DFT results

r2SCAN with HSE06 band edges run on Ba4Nb2O9 (P63/m), Ti on Nb's site finished: PL band width W(300 K) for electron capture by the 0 state = 0.70 eV
r2SCAN with HSE06 band edges run on scheelite SrWO4 (I41/a), interstitial Sr (remark: further charges may be stable) finished: PL FWHM (300 K, hole capture, initial charge +1) = 0.74 eV